Computed values

DFT (r2SCAN) run on Cu2Ga8Sr [I4/mmm] finished: theoretical band-gap energy = 0.00 eV
hybrid DFT (HSE06) run on Ga2N2OZn [P3m1] finished: theoretical band-gap energy = 1.86 eV
DD-RSH-CAM with spin-orbit coupling run on CdZnTe2 [I-42d] finished: theoretical band-gap energy = 2.01 eV
hybrid DFT (HSE06) run on Ag2CuS4Ta [P-42m] finished: theoretical band-gap energy = 2.80 eV
optB86b-vdW run on AsPb2Si [R-3m] finished: theoretical band-gap energy = 0.00 eV
hybrid DFT (HSE06) run on (BF3)(PF3) [P213] finished: theoretical band-gap energy = 7.70 eV
hybrid DFT (HSE06) run on K3Pb5ThF17 [P1] finished: theoretical band-gap energy = 5.45 eV
hybrid DFT (HSE06) run on MgSb2 [P21/c] finished: theoretical band-gap energy = 1.12 eV
DFT (r2SCAN) run on yttrium trichloride [R-3c] finished: theoretical band-gap energy = 5.11 eV
DFT (r2SCAN) run on TbInF4 [Cm] (remark: 4f levels left out) finished: theoretical band-gap energy = 2.43 eV
DD-r²SCANH with spin-orbit coupling run on zinc monoxide [F-43m] finished: theoretical band-gap energy = 3.13 eV [experimental value: band gap = 3.27 eV (zinc blende)]
hybrid DFT (HSE06) run on FeGeW [F-43m] finished: theoretical band-gap energy = 0.83 eV
r²SCAN+rVV10 run on tantalum diarsenide [C2/m] finished: theoretical band-gap energy = 0.00 eV
hybrid DFT (HSE06) run on F2MgO2Sn [Pmmm] finished: theoretical band-gap energy = 3.59 eV
DFT (r2SCAN) run on Cr5Ge3 [I4/mcm] finished: theoretical band-gap energy = 0.00 eV
hybrid DFT (HSE06) run on RbB18N18(N3) [Pm] finished: theoretical band-gap energy = 4.71 eV
r²SCAN+U run on Mn2V3F10 [C2/m] finished: theoretical band-gap energy = 1.56 eV
DD-r²SCANH run on B6Be4O12S [P63mc] finished: theoretical band-gap energy = 9.06 eV
r²SCAN+rVV10 run on YIn11N12 [P3m1] finished: theoretical band-gap energy = 0.00 eV
hybrid DFT (HSE06) run on K3SbTe3 [P213] finished: theoretical band-gap energy = 2.40 eV
hybrid DFT (HSE06) run on InTe4Y [I4/mcm] finished: theoretical band-gap energy = 0.50 eV
hybrid DFT (HSE06) run on Mg2NiO3 [P-3m1] finished: theoretical band-gap energy = 5.09 eV
hybrid DFT (HSE06) run on ordered Hg0.5Zn0.5Te [I-42d] finished: theoretical band-gap energy = 0.98 eV
DD-r²SCANH with spin-orbit coupling run on Cs3GaS3 [C2/m] finished: theoretical band-gap energy = 4.79 eV
HSEsol run on MgNi3O4 [Pm-3m] finished: theoretical band-gap energy = 4.54 eV
hybrid DFT (HSE06) run on ZnBeS2 [R3m] finished: theoretical band-gap energy = 3.89 eV
hybrid DFT (HSE06) run on Ba6Gd2O18Te3 [R-3m] finished: theoretical band-gap energy = 4.66 eV
G0W0 with spin-orbit coupling run on Li2Cd3GeTe3SeS2 [P1] finished: theoretical band-gap energy = 2.11 eV
hybrid DFT (HSE06) run on magnesium metaborate [R-3] finished: theoretical band-gap energy = 7.95 eV
r²SCAN+rVV10 run on Br3I2LiO4W2 [C2/c] finished: theoretical band-gap energy = 0.20 eV
hybrid DFT (HSE06) run on HfO(SeO3) [C2/c] finished: theoretical band-gap energy = 5.52 eV
hybrid DFT (HSE06) run on Al2LaO6Y [Pmn21] finished: theoretical band-gap energy = 6.37 eV